Computed values

PbTaO3F in P2_1/c was studied in r2SCAN meta-GGA, where its density equals 8.37 g/cm³, its energy above competing phases equals 53 meV/atom and its cohesive energy equals 6.00 eV/atom.
Within r2SCAN+rVV10, Sr9Y2O12 in P-3m1 is found to have a density of 5.16 g/cm³, an energy above competing phases of 14 meV/atom and a cohesive energy of 5.85 eV/atom.
Within r2SCAN+rVV10, MoBe2C2 in P-3m1 is found to have a density of 5.61 g/cm³, an energy above competing phases of 142 meV/atom, a cohesive energy of 5.94 eV/atom and a states at Fermi level of 0.18 per eV per atom.
CaZn3Sb8O16 in P2 was studied in r2SCAN+rVV10, where its density equals 5.62 g/cm³, its energy above competing phases equals 43 meV/atom and its cohesive energy equals 4.30 eV/atom.
Within r2SCAN+U, Ni4VO4(PO4)F2 in P2_1 is found to have a density of 4.09 g/cm³ and an energy above competing phases of 29 meV/atom.
Sb2Se in P-3m1 was studied in r2SCAN+D4, where its density equals 6.10 g/cm³, its energy above competing phases equals 22 meV/atom and its states at Fermi level equals 0.04 per eV per atom.
Within r2SCAN meta-GGA, CeMgSbN in P4/nmm is found to have a density of 5.80 g/cm³, an energy above competing phases of 46 meV/atom and a cohesive energy of 4.38 eV/atom.
Within r2SCAN meta-GGA, Li2CuAl in F-43m is found to have a density of 3.18 g/cm³, an energy above competing phases of 12 meV/atom, a cohesive energy of 2.83 eV/atom and a states at Fermi level of 0.32 per eV per atom.
Within r2SCAN+U, CsCuO in I4/mmm is found to have a density of 4.82 g/cm³ and an energy above competing phases of -53 meV/atom.
Within r2SCAN+rVV10, NaCaSnBrCl4 in P2_1/c is found to have a density of 3.17 g/cm³, an energy above competing phases of 43 meV/atom and a cohesive energy of 3.63 eV/atom.
Within r2SCAN meta-GGA, double perovskite LiSm2IrO6 is found to have a density of 8.43 g/cm³ and an energy above competing phases of -19 meV/atom.
SrDyAuSe3 in Pnma was studied in r2SCAN+rVV10, where its density equals 7.60 g/cm³ and its energy above competing phases equals 47 meV/atom.
Within r2SCAN meta-GGA, Ra2PbTiO6 in Fm-3m is found to have a density of 9.11 g/cm³, an energy above competing phases of 0 meV/atom and a cohesive energy of 5.32 eV/atom.
Within r2SCAN meta-GGA, BaLaThCu2AuBi4 in Cc is found to have a density of 10.18 g/cm³, an energy above competing phases of 52 meV/atom and a cohesive energy of 3.92 eV/atom.
MoAlGe2 in P42nm was studied in r2SCAN meta-GGA, where its density equals 5.87 g/cm³, its cohesive energy equals 4.23 eV/atom and its states at Fermi level equals 0.071 per eV per atom.
Within r2SCAN meta-GGA, Mg2InN in P6_3/mmc is found to have a density of 4.34 g/cm³, an energy above competing phases of 52 meV/atom, a cohesive energy of 3.22 eV/atom and a states at Fermi level of 0.26 per eV per atom.
CuMg2AlTe4 in I-42m was studied in r2SCAN+rVV10, where its density equals 4.48 g/cm³, its energy above competing phases equals 26 meV/atom and its cohesive energy equals 3.38 eV/atom.
TaMnRu2 in Fm-3m was studied in r2SCAN meta-GGA, where its density equals 12.27 g/cm³, its energy above competing phases equals -46 meV/atom and its states at Fermi level equals 0.79 per eV per atom.
Within r2SCAN+rVV10, K6MgAu8 in Immm is found to have a density of 7.58 g/cm³, an energy above competing phases of 25 meV/atom, a cohesive energy of 2.82 eV/atom and a states at Fermi level of 0.24 per eV per atom.
MnAlAsSe in Pmm2 was studied in r2SCAN meta-GGA, where its density equals 4.11 g/cm³, its energy above competing phases equals 17 meV/atom and its cohesive energy equals 3.82 eV/atom.
Within r2SCAN meta-GGA, Mg2GaSbN4 in I-42m is found to have a density of 4.80 g/cm³, an energy above competing phases of 34 meV/atom and a cohesive energy of 4.02 eV/atom.
When PbMoO4 (I41/a) is measured, the density is 6.95 g/cm³ (X-ray density). Within r2SCAN meta-GGA, lead molybdate in I4_1/amd is found to have a density of 5.93 g/cm³, an energy above competing phases of 43 meV/atom and a cohesive energy of 5.23 eV/atom.
Bi17As2 in R3 was studied in r2SCAN+rVV10, where its density equals 9.45 g/cm³, its energy above competing phases equals 22 meV/atom, its cohesive energy equals 2.59 eV/atom and its states at Fermi level equals 0.07 per eV per atom.
orthorhombic CsMgH3 was studied in r2SCAN meta-GGA, where its density equals 3.07 g/cm³, its energy above competing phases equals -4 meV/atom and its cohesive energy equals 2.22 eV/atom.